| Crystal | Symmetry | Case | Theory | Solution energy of V [eV] | Solution energy of V at the solubility limit [eV] | V(cell with one V solute) − V(pristine cell) [Å³] |
|---|---|---|---|---|---|---|
| Co₄Fe | I4/m | single vanadium impurity atom | r2SCAN | 0.16 | 0.47 | 1.7 |